1. Ni7Si8(001) slab [P2/m, monoclinic], terminated by Si over Ni, Ni, Si, Si and 2 Ni: r2SCAN meta-GGA E_vac − EF 4.68 eV
2. Ba2Mg17(10-11) slab [R-3m, rhombohedral], terminated by Mg over BaMg2: r2SCAN meta-GGA E_vac − EF 3.29 eV
3. Pr5Ni6In11(010) slab [Cmmm, orthorhombic], terminated by PrIn5 over Ni: r2SCAN meta-GGA E_vac − EF 3.78 eV
4. MgCuSn(100) slab [F-43m, cubic], terminated by MgSn over Cu: r2SCAN meta-GGA E_vac − EF 4.01 eV
5. NbNiTe5(021) slab [Cmcm, orthorhombic], terminated by Te over Te, Ni and Te: r2SCAN+rVV10 E_vac − EF 5.07 eV
6. La4PtAu3(001) slab [Pmm2, orthorhombic], terminated by La over Pt: r2SCAN meta-GGA E_vac − EF 2.58 eV
7. Ca2Mn3CuGe4(101) slab [P-4m2, tetragonal], terminated by 2 Mn over 2 Ge: r2SCAN meta-GGA E_vac − EF 4.14 eV
8. ZrGeTe(001) slab [P4/nmm, tetragonal], terminated by Te over Zr: r2SCAN meta-GGA E_vac − EF 4.77 eV
9. HfNb8(310) slab [C2/m, monoclinic], terminated by HfNb8 over HfNb8: r2SCAN meta-GGA E_vac − EF 4.54 eV
10. LaRh3B(100) slab [Pm-3m, cubic], terminated by LaRh over Rh2B: r2SCAN meta-GGA E_vac − EF 3.15 eV
11. Hf2NbIn(101) slab [P4/mmm, tetragonal], terminated by half a plane of Nb over Hf: r2SCAN meta-GGA E_vac − EF 3.72 eV
12. Sn2TeSe(01-15) slab [R3m, rhombohedral], terminated by half a plane of SnTe over Se: r2SCAN+rVV10 E_vac − EF 4.71 eV
13. Y2Mn2B2C(100) slab [C2/m, monoclinic], terminated by B over Mn: r2SCAN meta-GGA E_vac − EF 4.33 eV
14. ScInGa2(001) slab [P4/mmm, tetragonal], terminated by 2 Ga over ScIn: r2SCAN meta-GGA E_vac − EF 4.59 eV
15. Ba12Ga3O4 [Im-3], (211) surface, ending in Ba over Ba and Ba: r2SCAN+rVV10 E_vac − EF 2.43 eV
16. ScZrAu2Ga2(10-10) slab [P-6m2, hexagonal], terminated by half a plane of Au over 2 Ga: r2SCAN meta-GGA E_vac − EF 4.39 eV
17. Cu2GaSe2S(001) slab [Cc, monoclinic], terminated by Cu over CuGa: r2SCAN meta-GGA E_vac − EF 5.08 eV
18. Fe2MnAl(101) slab [I4mm, tetragonal], terminated by Fe over Al: r2SCAN meta-GGA E_vac − EF 3.83 eV
19. ZrAuGa(10-11) slab [P-6m2, hexagonal], terminated by Ga over Zr: r2SCAN meta-GGA E_vac − EF 4.11 eV
20. Cu2MnAl Heusler alloy(110) slab, terminated by Cu2MnAl over Cu2MnAl: r2SCAN meta-GGA E_vac − EF 4.53 eV
21. Heusler Au2ZrIn(111) slab [Fm-3m, cubic], terminated by Au over Zr: r2SCAN meta-GGA E_vac − EF 5.00 eV
22. YNiSi [Pnma], (101) surface, ending in Y over YNiSi: r2SCAN meta-GGA E_vac − EF 2.79 eV
23. La2MgRhO6(111) slab [P21/c, monoclinic], terminated by 4 O over O: r2SCAN meta-GGA E_vac − EF 5.13 eV
24. Gd6BiO12(0001) slab [R-3, rhombohedral], terminated by 3 O over 3 O and 3 Gd: r2SCAN meta-GGA E_vac − EF 5.98 eV